{"compound": "wurtzite zinc(II) oxide", "system": "Os atom occupying a Zn lattice site (Os_{Zn}), charge +3, spin 1/2, about Cs symmetry, nucleus: Zn with 3 O at 1.89 to 1.97 Å, 3.11 Å from the atom with the most spin", "method": "HSE06 hybrid DFT", "remark": "the isotropic part lacks core polarization", "isotropic part of the zinc-67 hyperfine coupling [MHz]": 13.1, "⁶⁷Zn anisotropic hyperfine constant b (A∥ = a + 2b) [MHz]": 0.56}
{"compound": "InGaZnO4", "space_group": "P2/m", "system": "W on In's site next to a vacancy of Ga, Ga and Zn ordered in rows, charge -1, spin 1/2, on the In site with 6 O at a mean 2.19 Å, about C1 symmetry, nucleus: Zn with 4 O at 1.96 to 2.01 Å, 3.62 Å from the atom with the most spin", "method": "r2SCAN on HSE06 geometries", "remark": "sensitive to the k-mesh; the isotropic part lacks core polarization", "isotropic part of the zinc-67 hyperfine coupling [MHz]": 5.76, "⁶⁷Zn anisotropic hyperfine constant b (A∥ = a + 2b) [MHz]": 0.29}